Computed values

compound; symmetry; case; functional; remark; result
BiI₆K₂Li; R3; -; PET-MAD-S 1.6 (machine-learned potential); without LO-TO splitting; highest phonon wavenumber at q = 0 (without LO–TO splitting) 230 cm-1
Au₂InPd; F4̄3m; -; LDA (VWN); doubtful: it includes the strain energy of another functional's geometry; total energy with respect to the P4/mmm structure 34.01 meV/atom
In2PAs; P3m1; +1.2% biaxial strain in the (0001) plane; GFN1-xTB (tight binding); -; volume 27.7 Å^3/atom
Al₈Cu₃Ni; Pm3̄m; -; DFT-LDA; doubtful; density of states within about 0.4 eV of the Fermi energy 0.279 states/eV per atom